Simulation summary

| compound | space group | case | theory | remark | result |
|---|---|---|---|---|---|
| triclinic In5Ga3Te2Se6 | P1 | Sn(In) center (site 1 of 5), 1 of 10 replaced | r2SCAN+rVV10 | - | computed widest gap near the Fermi level 0.446 eV; computed gap between filled and empty levels 0.000 eV |
| hexagonal Y2Ni2Te (11-20) | P-6m2 | t_film = 8.0 Å | DFT (LDA) | doubtful: it includes the strain energy of another functional's geometry | surface energy 1.33 J/m² |
| orthorhombic RhPtPdSn | Pmmm | Sn(Rh)[0] center, 32-atom simulation cell, with respect to the elemental phases | N12 | doubtful: it includes the strain energy of another functional's geometry | formation energy -0.46 eV |
| NaTbS2 | R-3m | neutral Tb vacancy, 28-atom cell | DFT (PBEsol) | - | mean outward shift of the defect site's first shell of neighbours 0.191 Å; largest shift of a host atom 0.211 Å |
| rhombohedral Ta2BSe2 | R-3m | freestanding sheet, 3 layers thick | r2SCAN+D3(BJ) | - | work function 5.31 eV |
| monoclinic FePt3Ga (1 0 0) | C2/c | t_film = 6.5 Å | r2SCAN+rVV10 | - | surface energy 1.86 J/m² |
| Hf3Nb3B4 | Amm2 | - | PET-OMat-S (machine-learned potential) | - | shear modulus (Hill average) 112.6 GPa; Young's modulus (Hill average) 283.0 GPa; highest zone-centre vibration of the computed cell 646.5 cm⁻¹; energy of mixing from Nb3B2 and Hf3B2 in the P4/mbm structure -14.61 meV/atom; Poisson's ratio (Hill average) 0.257; longitudinal speed of sound in a polycrystal 5.747 km/s |
| orthorhombic TiTaB3 (0 0 1) | Cmcm | t_film = 10.7 Å | hybrid DFT (HSE06) | - | work function 4.42 eV |
| monoclinic Sb4S2SeTe3 | Cm | freestanding sheet, 1 ML | DFT (LDA) | doubtful | ionization potential 6.09 eV |
| orthorhombic Al5P2Sb3 (1 0 0) | Imm2 | t_film = 8.3 Å | DFT (LDA) | - | computed band gap 1.03 eV |
| L12 ScRh3 (3 1 1) | - | t_film = 4.7 Å | r2SCAN+rVV10 | - | surface energy 2.65 J/m² |
| monoclinic PdF5 | C2/c | - | TM | - | density of states within about 0.4 eV of the Fermi level 0.885 states/eV per atom |
| orthorhombic CaPtPdGa5 (1 0 0) | Imm2 | t_film = 9.8 Å | DFT (r2SCAN) | - | mean distance to the nearest neighbour 2.567 Å; distance between the film's outermost nuclei 9.163 Å; shortest distance between two atoms 2.417 Å |
| tetragonal V2MoRu3 | P4/mmm | neutral antisite vanadium on the ruthenium sublattice (14-fold site), 24 atoms/cell | DFT (r2SCAN) | - | density of states within about 0.4 eV of the Fermi level 0.793 states/eV per atom |
| trigonal Sc3CuAg2Se6 | P-31m | - | MACE-MPA-0 (machine-learned potential) | - | volume 21.3 Å³ per atom |
| orthorhombic LiBH4 | Ama2 | Cu(i)[0] center, 48-atom simulation cell, with respect to the elemental phases | DFT (LDA) | doubtful: it includes the strain energy of another functional's geometry | formation energy 2.66 eV |
| monoclinic TlHClBr | Cm | I(Cl) center, 1 of 8 replaced | DD-r2SCANH | - | computed widest gap near the Fermi level 5.732 eV; computed gap between filled and empty levels 5.732 eV |
| tetragonal Zr2Sn2FeCo | P4212 | - | PET-OMat-S (machine-learned potential) | - | formation energy -0.37 eV per atom |
| monoclinic TiS3 | P21/m | Ni(S) center (site 2 of 3), doped with 4.17% nickel | r2SCAN+rVV10 | - | lattice constant a 4.944 Å; lattice constant b 3.409 Å; lattice constant c 8.844 Å; mean distance from the doped site to its nearest neighbour 2.165 Å; change in volume per atom -0.522 % |
| monoclinic In3Ga5Se4S4 | Pm | freestanding sheet, 1 ML | r2SCAN+D3(BJ) | - | mean distance to the nearest neighbour 2.416 Å; height between the outermost atoms 5.322 Å; lattice constant a 3.757 Å; lattice constant b 13.06 Å |
| MnAu5Cu2 | Pbam | neutral Mn-on-Au antisite (site 2 of 3), 32-atom cell, from the pure elements | DFT (PBEsol) | - | formation energy 0.35 eV |
| monoclinic Ga3AlSeTe5 | Cm | - | GAM | - | hole mass (harmonic mean over directions) 0.742 m_e |
| cubic TiMnPtAl | F-43m | - | TASK | - | hole mass (harmonic mean over directions) 0.459 m_e |
| tetragonal AgCu4Al2 | I4/mmm | - | DFT (r2SCAN) | - | lattice constant a 2.995 Å; lattice constant c 20.36 Å; density 7.567 g/cm³; mean distance to the nearest neighbour 2.541 Å; shortest distance between two atoms 2.508 Å |